Simulation summary

PBEsol on HSE06 geometries predicts that cobalt incorporated on the silicon sublattice (Co_Si) in zinc-blende silicon carbide (3C polytype, charge 0, spin 1/2, about Cs symmetry, nucleus: Si with 4 C at 1.86 to 1.89 Å, 3.13 Å from the atom with the most spin) (remark: another electronic state than HSE06's; the isotropic part lacks core polarization) has an isotropic hyperfine constant a(²⁹Si) of -11.8 MHz and an axial component b of the ²⁹Si hyperfine tensor (A∥ = a + 2b) of -1.25 MHz.